With ωB97M-V//ωB97X-D3(BJ), we obtain for the gas-phase dissociation Me2NNH2⁺ → NMe2⁺ (rearranged) + NH2 (parent molecule: 1,1-dimethylhydrazine) (remark: not checked against measurements) an energy change on dissociation at 0 K of 1.17 eV.
With DFT-HSE06, we obtain for Ga on Si's site next to interstitial Ni in diamond cubic Si (Fd-3m) (charge 0, spin 1/2, about Cs symmetry, nucleus: Si with 1 Ni at 2.33 Å, 3 Si at 2.34 to 2.37 Å and 1 Ga at 2.55 Å, 2.33 Å from the atom with the most spin, mean of 2 alike) (remark: the isotropic part lacks core polarization) an isotropic HFCC of ²⁹Si of -2.86 MHz and an anisotropic ²⁹Si hyperfine constant b (A∥ = a + 2b) of -10.0 MHz.
With DFT-r2SCAN, we obtain for a Zn atom (bonded to 4 O; to 5 O without the defect; 2.68 Å from the defect) at an O vacancy holding two H (charge 0; as two H on metals; the missing O was bonded to 1 Ga and 3 Zn; nearest metals Ga at 1.6 Å, Zn at 2.1 Å, Zn at 2.2 Å, Zn at 2.7 Å and Zn at 3.4 Å) in amorphous mixed oxide of indium, gallium and zinc in the atomic proportions 1:3:6 (remark: such values missed their lab check; a learned potential made the glass) a QCC C_Q for Zn-67 of 16.8 MHz and an electric field gradient asymmetry parameter of 0.02.
Calculations on boron trapped by the nitrogen vacancy in TaN (P-62m) (B next to 5 Ta, including the vacancy's formation, B taken from B2H6 with release of H2, removed N referred to the pure element) with RPBE on rescaled r2SCAN geometries (remark: not checked against measurements) yield a solution energy E_sol excluding zero-point energy of 1.80 eV and a solution energy E_sol with r²SCAN ZPE of 1.51 eV.
With PBEsol ΔSCF on HSE06 geometries, we obtain for a Si atom (bonded to 1 P at 2.29 Å and 3 Si at 2.34 to 2.41 Å; bonded to the added P; 1.9 Å into the Si from the interface) at a Si dangling bond (backed by three Si, a model of the Pb1 centre) with P in place of the Si (charge 0; 0.6 Å into the Si from the interface) in a stack of SiO2/Si(001) (remark: atoms' shifts narrowly missed their lab check; one small model of the interface; the frozen core made Si's shifts 12% too large in test molecules) a ΔEB(Si 2p) referenced to the mean EB inside the Si without the defect of 0.26 eV, a Si 2p initial-state shift with respect to the average binding energy in the interior of the silicon without the defect of 0.17 eV and a Si 2p BE shift due to core-hole screening, relative to the mean line inside the Si in the absence of the defect of 0.09 eV.
Calculations on the gas-phase reaction BF2CH3 + HF → BF3 + CH4 with ωB97M-V//ωB97X-D3(BJ) (remark: this method missed its lab check on activation energies) yield a 298 K activation enthalpy for the singlet channel measured from the separated-reactant asymptote of 101.0 kJ/mol.
Calculations on Ti at the Hf position next to an interstitial Li atom in monoclinic HfO2 (P21/c) (net spin 0 μB at charge +1 and 1 μB at charge 0) with DFT-r2SCAN (remark: this method missed its lab check) yield an ε(+1/0) − Ev of 2.92 eV and an Ec − ε(+1/0) of 1.67 eV.
With DFT-r2SCAN, we obtain for an O atom (bonded to 3 Ga; 2.43 Å from the defect) at an O vacancy holding two H (charge +2; as one H on metal and a hydroxyl; the missing O was bonded to 3 Ga; nearest metals Ga at 1.9 Å, Ga at 2.3 Å, Ga at 2.5 Å, Ga at 2.7 Å and Ga at 2.9 Å) in amorphous-phase Ga2O3 (remark: such values missed their lab check; a learned potential made the glass) a ¹⁷O quadrupole coupling constant (C_Q) of 4.99 MHz and an electric field gradient asymmetry parameter of 0.53.
With DFT-r2SCAN, we obtain for antipolar orthorhombic (Pbca) ZrO2 with N on 3.12% of the anion sites and F on 3.12% of the anion sites (stress-free, Zr32O60N2F2 cell) (remark: not checked against measurements) a smallest pseudocubic lattice constant of 5.057 angstrom, an intermediate pseudo-cubic cell parameter of 5.115 angstrom and a longest cell edge in the pseudocubic setting of 5.269 angstrom.
Calculations on the reaction Ir(MeCp)(chd)* → Ir(cyclo[C(CH2)CHCHCHCH])(chd)* + H* on Ir(211) precovered with 7.7 O per nm² (1.82 nm² cell, chd: 1,3-cyclohexadiene) with harmonic transition-state theory on RPBE//rev-vdW-DF2 (remark: an adsorbate's ring lies on the surface, and has nearly left its metal; an adsorbed state may be short-lived; may be too fast, as any rise to the separated fragments isn't counted; the reactant is unbound in this method, so this means little) yield a log10 kf(200 °C) in s⁻¹ of -3.5, a log10 kf(300 °C) in s⁻¹ of -0.7 and a log10 kf(400 °C) in s⁻¹ of 1.3.
With RPBE//rev-vdW-DF2, we obtain for the surface reaction SiH3CH3(a) → CH3(a) + SiH3(a) on Si-terminated Mo3Si(110) with I preadsorbed at 5.9 atoms nm⁻² (1.35 nm² cell) (remark: the layer rearranges into a higher form than its reference, and a lower one may exist) an Ea,app (from the gas-phase reactant) of 2.59 eV.
With ωB97X-D3(BJ), we obtain for the gas-phase oxidative-addition pathway from CuI + CH3CH2I to Cu(C2H5)I2 an entropy of activation at 298 K and 1 bar relative to the separated reactants on the triplet path of -126.9 J/(mol K) and a ΔE_ZPE (triplet TS minus separated reactants) of -3.4 kJ/mol.
With r2SCAN + transition-state theory, we obtain for V_O defect in amorphous In-Ga-Zn oxide, In/Ga/Zn = 4/1/1 (174-atom sample no. 5) (remark: a learned potential made the glass; not checked against measurements; a lower path may be missing) a log₁₀(D₀ / cm² s⁻¹) for charge state +2, 100–400 °C of 0.2.
Calculations on an interstitial Si atom in Mg3CdTe4 (P-43m) (an ordered alloy) with DFT-HSE06 (remark: a lower state may be missing; spin-orbit coupling matters here, and is left out; a charge may not be stable; the host's gap may be too narrow; this method missed its lab check) yield an ε(+2/+1) − Ev of 1.27 eV, an Ec − ε(+2/+1) of 1.48 eV, an ε(+1/0) − Ev of 1.43 eV, an Ec − ε(+1/0) of 1.32 eV, an ε(0/-1) − Ev of 2.47 eV and an Ec − ε(0/-1) of 0.29 eV.
Calculations on aqueous Si-N acid hydrolysis of SiF3-N(SiH3)2 (SiN cluster model) with H3O⁺ (1 further explicit water, etchant at 1 mol/L, an alternative to the lowest path found, associative path) with ωB97M-V/C-PCM//B3LYP-D4 (remark: this method missed its lab check; with so few waters the barrier may be far off; ωB97M-V's Si-N barriers are far below those from measured etch rates) yield a Gibbs free energy barrier at 25 °C (largest rise from the reactants or any preceding minimum) of 79.8 kJ/mol.
With transition-state theory with Eckart tunneling on r2SCAN-D4//ωB97X-D3(BJ), we obtain for the gas-phase protolysis MoO2(acac)2 + HCl → MoO2(acac)Cl + Hacac (Hacac: acetylacetone (enol), acac: acetylacetonate) (remark: the same calculation in ωB97M-V missed its lab check on rates) a log10 k_HPL at 100 °C (k in cm³/molecule/s) of -18.5, a log10 k_HPL at 200 °C (k in cm³/molecule/s) of -17.4, a log10 k_HPL at 300 °C (k in cm³/molecule/s) of -16.6 and a log10 k_HPL at 400 °C (k in cm³/molecule/s) of -16.1.